{"compound": "Rh3Zn2Sb", "space_group": "P-3m1, No. 164", "system": "+3% [11-20] uniaxial strain", "method": "LDA", "electronic density of states near the Fermi level (within about 0.2 eV) [states/eV per atom]": 0.559}